At the HSE06 level, a W–vacancy defect pair (W_Hf–V_O) in monoclinic HfO2 (charge 0, spin 1, on the O site with 4 Hf at a mean 2.20 Å, about C1 symmetry, nucleus: Hf with 6 O at 2.01 to 2.27 Å, 3.32 Å from the atom with the most spin) (remark: hardly checked against measurements for such a metal; the isotropic part lacks core polarization) shows a principal component of A(¹⁷⁷Hf) with the smallest absolute value of -8.92 MHz, an intermediate-magnitude principal value of the ¹⁷⁷Hf hyperfine tensor of -9.25 MHz and a ¹⁷⁷Hf A-tensor eigenvalue of largest magnitude of -11.6 MHz.

According to HSE06, an Al–Ti defect pair (Al_Si–Ti_Hf) in zircon-type HfSiO4 (charge 0, spin 1/2, about Cs symmetry, nucleus: Hf with 8 O at 2.10 to 2.41 Å, 2.41 Å from the atom with the most spin) (remark: the isotropic part lacks core polarization) has a principal component of A(¹⁷⁷Hf) with the smallest absolute value of -7.86 MHz, an intermediate-magnitude principal value of the ¹⁷⁷Hf hyperfine tensor of -8.08 MHz and a ¹⁷⁷Hf A-tensor eigenvalue of largest magnitude of -9.31 MHz.